Calculated properties

| formula | system | method | remark | result |
|---|---|---|---|---|
| O-vacancy defect near the interface of an amorphous La2O3 film on amorphous SiO2 | 5.9 Å into the amorphous SiO2 from interface 1, total charge 0, reaction: Si-Si + HF → Si-F + H-Si | HSE06 | one path at one site in one model; an end point may not be fully relaxed; not checked against measurements | energy of the initial state relative to the neutral site alone and HF in the gas -0.13 eV; energy of the transition state relative to the neutral site alone and HF in the gas 0.91 eV; energy of the final state relative to the neutral site alone and HF in the gas -1.79 eV |
| near-interface O vacancy in Si4O5N2/Si(001) | 4.7 Å into the amorphous Si4O5N2 from interface 1, total charge 0, reaction: among the atoms of Si-Si + HF, a step that breaks F-H and forms Si-H and Si-F | r²SCAN+rVV10 | one path at one site in one model; the start is hardly a minimum; may include a change elsewhere in the stack; the reactants have a lower arrangement; not checked against measurements | energy of the initial state relative to the neutral site alone and HF in the gas 0.05 eV |
| oxygen vacancy near the interface of a HfO2/SiO2 bilayer on (001)-oriented Si0.75Ge0.25 strained to the lattice parameter of Si | 2.6 Å into the amorphous SiO2 from interface 1, the upper (001) face of Si0.75Ge0.25 against SiO2, total charge 0, reaction: among the atoms of Si-Si + HF, a step that breaks F-H and forms Hf-O, O-Hf, Si-H and Si-F | HISS | one path at one site in one model; the reactants have a lower arrangement; not checked against measurements | energy of the initial state relative to the neutral site alone and HF in the gas 0.45 eV |
| a regular Si-O bond near the interface of monoclinic HfO2(001) on amorphous SiO2 | 0.6 Å into the amorphous SiO2 from interface 1, total charge 0, reaction: Si-O + HF → Si-F + H-O | r²SCAN+rVV10 | one path at one site in one model; the bonds that change differ from those named; an end point may not be fully relaxed; not checked against measurements | energy of the initial state relative to the neutral site alone and HF in the gas -0.58 eV; energy of the transition state relative to the neutral site alone and HF in the gas 1.01 eV |